Computed values

## alpha-gallium mononitride, (Ca$_{Ga}$–Mn$_{Ga}$) defect complex, spin magnetic moments of 4 and 5 μB in charge states -1 and -2, respectively
HSE06 results
remark: the pair isn't bound at some charges; such energies were too low in their lab check
vertical excitation energy from the defect level to the CBM, initial charge state -2: 1.48 eV
vertical luminescence energy for valence-band hole capture, initial defect charge -2: 1.73 eV
vertical excitation energy from the VBM to the defect level, initial charge state -1: 3.20 eV

## monoclinic zirconium(IV) oxide (P2$_{1}$/c), Pt$_{Zr}$ defect, total magnetic moment 1 μB for q = -3 and 0 μB for q = -4, metastable configuration at q = -4
HSE06 results
remark: one charge is never the lowest (negative U); it has rearranged away from the named sites; such energies were too low in their lab check
vertical excitation energy from the defect level to the CBM, initial charge state -4: 2.20 eV

## argutite (germanium(IV) oxide), N$_{O}$ defect, total magnetic moment 0 μB for q = +5 and 1 μB for q = +4, metastable configuration at q = +4
HISS results
remark: it has rearranged away from the named sites; the same atoms are lower as another defect; an unsure charge correction; such values missed their lab check
vertical excitation energy from the defect level to the CBM, initial charge state +4: 3.47 eV
vertical luminescence energy for valence-band hole capture, initial defect charge +4: 1.57 eV

## rock-salt magnesium monoxide, Zr$_{Mg}$ defect, spin magnetic moments of 1 and 2 μB in charge states +1 and 0, respectively
HISS results
remark: such values missed their lab check
vertical excitation energy from the defect level to the CBM, initial charge state 0: 2.54 eV
vertical luminescence energy for valence-band hole capture, initial defect charge 0: 5.27 eV

## theta-aluminum(III) oxide, Si$_{Al}$ defect, 4-fold O-coordinated Al site, mean distance 1.77 Å, total magnetic moment 0 μB for q = +1 and 1 μB for q = 0
HSE06 results
remark: one charge is never the lowest (negative U); such energies were too low in their lab check
vertical excitation energy from the defect level to the CBM, initial charge state 0: 2.96 eV
vertical luminescence energy for valence-band hole capture, initial defect charge 0: 3.61 eV

## monoclinic hafnium(IV) oxide, (Si$_{Hf}$–H$_{i}$) defect complex, spin magnetic moments of 0 and 1 μB in charge states +1 and 0, respectively
HISS results
remark: one charge is never the lowest (negative U); such values missed their lab check
vertical excitation energy from the defect level to the CBM, initial charge state 0: 4.61 eV

## monoclinic gallium sesquioxide, (S$_{O}$–V$_{O}$) defect complex, on O bonded to 3 Ga at 1.91 Å on average and O bonded to 4 Ga at 2.01 Å on average, magnetization 0 μB per cell at charge +2 and 1 μB per cell at charge +1, not the lowest-energy form at charge +1
HISS results
remark: one charge is never the lowest (negative U); such values missed their lab check
vertical excitation energy from the defect level to the CBM, initial charge state +1: 1.80 eV

## c-diindium trioxide, Tc$_{In}$ defect, at the In site with 6 O neighbors (average distance 2.18 Å), spin moment 2 μB in the +2 charge state and 3 μB in the +1 charge state, with the +2 charge state in a metastable structure
HISS results
remark: the host also self-traps holes; such values missed their lab check
vertical excitation energy from the VBM to the defect level, initial charge state +2: 2.09 eV

## anatase titanium(IV) oxide (I4$_{1}$/amd), Ni$_{Ti}$ defect, spin magnetic moments of 1 and 0 μB in charge states +1 and 0, respectively
HSE06 results
remark: the same atoms are lower as another defect; a lower electronic state was found; the host also self-traps holes; such energies were too low in their lab check
vertical excitation energy from the VBM to the defect level, initial charge state +1: 2.19 eV

## ordered Hf$_{0.5}$Zr$_{0.5}$O$_{2}$ (Pc), (V$_{O}$–V$_{Zr}$) defect complex, O position, neighbour shell 1 Hf + 2 Zr averaging 2.11 Å, spin moment 1 μB at q = +1, 0 μB at q = 0, metastable at q = +1
HSE06 results
remark: the host also self-traps holes; such energies were too low in their lab check
vertical excitation energy from the VBM to the defect level, initial charge state +1: 2.37 eV

## hexagonal La2O3 (P-3m1), Co on La's site, net spin 2 μB at charge -2 and 1 μB at charge -3
HISS results
remark: it has rearranged away from the named sites; a lower electronic state was found; such values missed their lab check
vertical excitation energy from the defect level to the CBM, initial charge state -3: 1.43 eV

## wurtzite AlN (P63mc), S on N's site, net spin 0 μB at charge +1 and 1 μB at charge 0
HISS results
remark: such values missed their lab check
vertical excitation energy from the defect level to the CBM, initial charge state 0: 2.27 eV
vertical luminescence energy for valence-band hole capture, initial defect charge 0: 4.35 eV